Computed values

* ZnInAlO4 [Cmcm]: HSE06 calculated bandgap 3.4 eV
* WAlSi [P3_112]: r2SCAN volume per atom 14 A^3/atom
* NaMgBi [P4/nmm], temperature: 900, bands: hse06, carriers: holes, doping: 19: AMSET without the carriers' screening of phonons (r2SCAN's bands fitted to HSE06's, with spin-orbit coupling) hole mobility at 900 K (AMSET) 14 cm2/V·s, hole mobility μ_h at 900 K along the second-highest-mobility axis (AMSET) 18 cm2/V·s, fraction of hole scattering due to polar phonons in the pure crystal at 900 K 92 %, Fröhlich scattering rate for holes in the pristine material at 900 K 227.2 per ps, μ_h (p = 10¹⁹ cm⁻³, 900 K, AMSET) 13 cm2/V·s, hole conductivity σ_p from AMSET (10¹⁹ holes/cm³, 900 K) 40 S/cm
* α-SrTa2O6: G0W0 with spin-orbit coupling calculated bandgap 5.3 eV [expt.: band gap = 4.4 eV (orthorhombic)]
* ZnBe4Te5 [I-4]: r2SCAN+rVV10 volume per atom 23 A^3/atom
* KBa3Hf2Nb2O12 [P-4m2]: r2SCAN volume per atom 14 A^3/atom
* TaWC2 [P63/mmc]: r2SCAN ρ 14.69 g/cm³, atomisation energy per atom 7.99 eV atom⁻¹, D(E_F) 0.32 per eV per atom
* SrCaCo2N2 [P-4m2], temperature: 300: Boltzmann equation in r2SCAN (remark: without scattering by spins) average κ_L at 300 K (BTE, r2SCAN) 18.03 W/(m·K), smallest principal value of the lattice thermal conductivity tensor at 300 K calculated with the r²SCAN functional 5.77 W/(m·K), maximum-to-minimum directional phonon thermal conductivity ratio at 300 K from the r²SCAN functional 4.2
* Ti2GeO6 [P4_2/mnm]: r2SCAN enthalpy of formation -2.8 eV atom⁻¹
* AlWSiON3 [P3m1]: r2SCAN bulk modulus B 98 GPa
* FeCo2Ni [P4/mmm]: r2SCAN volume per atom 11 A^3/atom
* LiAuGe2Cl6 [P1]: r2SCAN bulk modulus B 8 GPa
* Fe2O3 [C2/m]: r2SCAN+U enthalpy of formation -1.7 eV atom⁻¹ [expt.: Fe2O3 (R-3c): formation enthalpy = -822.16 kJ/mol (298 K)]
* Cs2HgCdF6 [Fm-3m], gap: HSE06, wavelength: 589, thickness: 500: r2SCAN with independent particles and HSE06's gap, at 589 nm real part of the refractive index at 589 nm (provided the direct gap exceeds the photon energy) 1.63, birefringence at 589 nm (if below the direct band gap) 0.000
* Zr3B4Se [P-6m2]: PBEsol bulk modulus B 209 GPa
* YNb3O6 [P6_322]: r2SCAN enthalpy of formation -3.0 eV atom⁻¹
* KRhSe2 [R-3m], temperature: 300: self-consistent phonons (a learned potential corrected by r2SCAN+rVV10, on DFT's structure as the potential relaxed it when warm) static ω_min in the supercell (SCPH, r2SCAN-corrected ML potential, T = 300 K) 39 cm-1, static ω of the softest cell-doubling phonon (T = 300 K, SCPH, r²SCAN-corrected ML potential) 39 cm-1, static-limit frequency of the softest q = 0 optical phonon at 300 K from SCPH with a machine-learned force field corrected to r²SCAN 106 cm-1, SCPH static frequency of the lowest Γ-point optical mode (if polar) at 300 K with an r2SCAN-corrected MLIP 106 cm-1, lattice anharmonicity σ at 300 K calculated by SCPH with an r2SCAN+rVV10-corrected machine-learning force field 0.19, volume at 300 K from SCPH with an r2SCAN-corrected machine-learned potential 22.75 A^3/atom
* Ni2PtGeO6 [R3]: r2SCAN+U G 104 GPa, E 271 GPa
* NaGa3(SeO4)2F6 [R-3m]: G0W0 with spin-orbit coupling calculated bandgap 7.3 eV
* Ag2MgGeTe4 [I-42m], temperature: 300, mass of: Ag, mass: 63.5: Boltzmann equation in r2SCAN, with Ag's mass set to 63.5 off-diagonal share of the phonon thermal conductivity at 300 K from r2SCAN Boltzmann transport with one atomic species assigned a different mass 6.55 %, Γ_4ph/Γ_total of heat-carrying phonons at 300 K (r2SCAN, BTE, mass of one element changed) 27.3 %, mean free path above which phonons carry half of the heat at 300 K (Boltzmann transport equation, r²SCAN, altered mass for one element) 26.7 nm, lattice thermal conductivity along the a axis at 300 K from the Boltzmann transport equation in r2SCAN with the atomic mass of one element changed 1.58 W/(m·K), κ_L along b at 300 K (r2SCAN, phonon BTE, modified mass for one element) 1.58 W/(m·K), κ_L along c at 300 K (r2SCAN BTE, mass of one atomic species changed) 1.15 W/(m·K)
* BiAsTe3 [R3m]: r2SCAN+rVV10 bulk modulus B 31 GPa
* MoBeSi [Fdd2]: PBEsol ρ 6.04 g/cm³, energy relative to the most stable decomposition products 227 meV atom⁻¹, D(E_F) 0.34 per eV per atom
* WSi2 [Cccm]: r2SCAN's bands fitted to HSE06's (with spin-orbit coupling) bandgap of the input band structure (HSE06 with spin-orbit coupling, negative if the bands overlap) -0.26 eV
* Cs5RbIn2Bi2As2 [C2/m], (100) slab: r2SCAN+rVV10 E_vac − E_VBM 2.2 eV